Within rev-vdW-DF2 on r2SCAN+rVV10 geometries, the reaction Hf-O + HBr → Hf-Br + H-O of one molecule with one Hf-O bond in vitreous HfSiO4 (attack at Hf in 5-fold O coordination, leaving O attached to 1 Si and 1 Hf with a bond angle of 109°, at one 1.99 Å bond selected for a low-energy TS) (remark: not checked against measurements; a learned potential made the glass; the search is unsure in glasses with a metal) is found to have a ΔE(free molecule + empty glass → pre-reaction complex) of -0.41 eV.
The reaction Si-O + H2 → Si-H + H-O of one molecule with one Si-O bond in vitreous ZrSiO4 (attack on Si with 4 O ligands, at one bond of length 1.59 Å selected for a low TS, leaving O attached to 1 Si and 1 Zr at 126° relative to the bond) was studied in r2SCAN+rVV10 (remark: not checked against measurements; a learned potential made the glass; the search is unsure in glasses with a metal), where its ΔE(free molecule + empty glass → pre-reaction complex) equals 0.07 eV.
Within PBE0-D3(BJ) on r2SCAN+rVV10 geometries, the reaction Si-CH3 + HBr → Si-Br + CH4 of one molecule with one Si-CH3 bond in organosilicate glass (SiCOH) in porous form (methyl:Si = 2:3, cell formula Si27C18O45H54) (a single typical 1.84 Å bond between the attacked Si (bound to 3 O, 1 C) and the leaving C (bound to 3 H, 1 Si, angles to the bond 110°, 110°, 112°)) (remark: not checked against measurements; the glass is a bond-switching model) is found to have a ΔE(free molecule + empty glass → pre-reaction complex) of -0.35 eV.